First-principles data

Within HSE06 hybrid DFT, In7As5Sb2 (Cm, No. 8) is found to have a theoretical energy of the lowest unoccupied state relative to the highest occupied state of 0.084 eV.

Within HSE06 hybrid DFT, Zn at the Pt position (Zn_Pt) (site 2 of 3) in tetragonal Pt3Al (P4/mbm, No. 127) (1 in 24) is found to have a substitution energy of -0.59 eV.

Within DFT (PBEsol), Hf at the W position (Hf_W) in D019 WCo3 (1 in 6) is found to have an average DOS within approximately ±0.4 eV of the Fermi level of 0.892 states/eV per atom and an electron spin polarization in an energy window around EF of -2.79 %.

The neutral N interstitial (N_i) in Ca3Pd2 (P4/mbm, No. 127) (30-atom cell, Pd-rich) was studied in r2SCAN meta-GGA, where its defect formation enthalpy ΔHf equals -1.63 eV.

Within Stillinger-Weber (force field), Cd2Hg3STe4 (Cm, No. 8) is found to have a cell volume per atom of 31.8 A^3/atom.

Within r2SCAN meta-GGA, a neutral Co-on-Mo antisite defect (Co_Mo) (next to 2 Co, 10 Mo and 2 Ti) in TiMo6Co (C2/m, No. 12) (24-atom cell) is found to have an average DOS within approximately ±0.4 eV of the Fermi level of 0.750 states/eV per atom, an electron spin polarization in an energy window around EF of 6.92 %, a total spin magnetic moment of the cell of 8.539 μB and a largest local magnetic moment (spin contribution) of 1.937 μB.

Within r2SCAN meta-GGA, Ti3V3Pb2O (P1, No. 1) is found to have a mean V NN distance of 2.038 Å.

Ta at the Mo position (Ta_Mo) in Al2MoO6 (P4_2/mnm, No. 136) (1 in 4) was studied in r2SCAN meta-GGA, where its theoretical maximum bandgap in the neighbourhood of the Fermi energy equals 1.319 eV and its theoretical energy of the lowest unoccupied state relative to the highest occupied state equals 0.000 eV.

Cs2SnHg2Te4 (C2/m, No. 12) was studied in DFT (PBEsol) (remark: doubtful: the gap is so narrow that the bands may be inverted), where its directionally averaged hole effective mass (harmonic mean) equals 0.750 m0.

NbSnS3Se (Pm, No. 6) was studied in rev-vdW-DF2, where its average DOS within approximately ±0.4 eV of the Fermi level equals 0.361 states/eV per atom.

Within HSE06 hybrid DFT, a (10-10) slab of MgAu2Ga (P6_3/mmc, No. 194) (3.8 Å film) is found to have a theoretical bandgap of 0.00 eV.

Within r2SCAN meta-GGA, a (101) slab of MgHf4In5 (P4/mmm, No. 123) (12.2 Å film) is found to have a work function φ of 3.71 eV.

Hf at the Pb position (Hf_Pb) in pyrite-type PbO2 (1 in 8) was studied in DFT (PBEsol), where its substitution energy equals -7.50 eV.

The (100) surface of In4AlPAs4 (I-4m2) (8.4 Å film) was studied in DFT-LDA, where its E_vac − E_CBM equals 4.28 eV.

Au at the Pt position (Au_Pt) in BaCaPtAl (R3m, No. 160) (25% Au) was studied in DFT (PBEsol), where its average DOS within approximately ±0.4 eV of the Fermi level equals 0.890 states/eV per atom.

Sc3GaAlN5 (Imm2) was studied in SevenNet-l3i5 (machine-learned potential), where its formation energy from the elements equals -1.35 eV atom⁻¹.

Within DFT-LDA, Ga substituting for Cd (site 2 of 5) in Cd7ZnS8 (Amm2) (1 in 14) (remark: doubtful: it includes the strain energy of another functional's geometry) is found to have a substitution energy of 0.47 eV.

Within r2SCAN meta-GGA, the (010) surface of In2MnTeO8 (Cmmm) (10.4 Å film) is found to have a largest local magnetic moment (spin contribution) of 2.715 μB.

A (11-20) slab of CuIrS2 (R-3m, No. 166) (10.7 Å film) was studied in HSE06 hybrid DFT (remark: doubtful: it includes the strain energy of another functional's geometry), where its surface formation energy equals 1.09 J m-2.

Within r2SCAN+D3(BJ), Sn2SSe3 (Pmn2_1, No. 31) is found to have a unit-cell edge length a of 3.785 Å, a length of lattice vector b of 6.548 Å and a unit-cell edge length c of 12.36 Å.

Within MACE-MPA-0 (machine-learned potential), a 2D sheet of W2SnTe2S2Se2 is found to have an E_mix (reference: W2SnS4Se2 and W2SnTe4Se2 sheets of the same type) of -10.45 meV per atom.

WSTe (F-43m, No. 216) was studied in vdW-DF2, where its average DOS within approximately ±0.4 eV of the Fermi level equals 0.676 states/eV per atom.

A neutral O vacancy (site 7 of 7) in Gd2CuS2Te2O14 (P-1) (42-atom cell) was studied in HSE06 hybrid DFT (remark: doubtful), where its theoretical maximum bandgap in the neighbourhood of the Fermi energy equals 3.846 eV.

La3Rh2In2Ga (Amm2, No. 38) was studied in SevenNet-0 (machine-learned potential), where its G_Hill equals 13.89 GPa, its Young's modulus (Voigt–Reuss–Hill average) equals 38.81 GPa, its ω_max(Γ) of the simulation cell equals 128.8 cm⁻¹, its enthalpy of mixing ΔH_mix from the P-62m end members La3Rh2In3 and La3Rh2Ga3 equals 2.195 meV per atom, its VRH Poisson's ratio equals 0.397 and its vL (polycrystal) equals 3.293 km/s.

MgTmSn (I4/mmm, No. 139) was studied in r2SCAN meta-GGA, where its theoretical bandgap equals 0.00 eV.

Si4CGe3 (Cm) was studied in HISS, where its cell volume per atom equals 17.9 A^3/atom.

Within DFT (PBEsol), a (101) slab of Pt2Ni5 (I4/mmm, No. 139) (7.9 Å film) is found to have an average DOS within approximately ±0.2 eV of the Fermi level of 1.808 states/eV per atom, an electron spin polarization in an energy window around EF of -66.33 % and a largest local magnetic moment (spin contribution) of 0.837 μB.

Within HSE06 hybrid DFT, the (10-10) surface of In5Bi (R32) (6.6 Å film) is found to have a theoretical bandgap of 0.00 eV.

Ir substituting for Hf in HfSiO4 (I41/amd) (1 in 8) was studied in DFT-LDA, where its theoretical energy of the lowest unoccupied state relative to the highest occupied state equals 0.126 eV.

SnHgSe2 (R3m, No. 160) was studied in HLE17, where its conduction-band effective mass equals 0.57 m0.

hexagonal TaB2 was studied in DFT (PBEsol), where its average DOS within approximately ±0.4 eV of the Fermi level equals 0.310 states/eV per atom.

Within HSE06 hybrid DFT, Ti2FeIr2PdZnGa (I2_12_12_1, No. 24) is found to have an average DOS within approximately ±0.4 eV of the Fermi level of 0.323 states/eV per atom, an electron spin polarization in an energy window around EF of 14.39 % and a largest local magnetic moment (spin contribution) of 2.696 μB.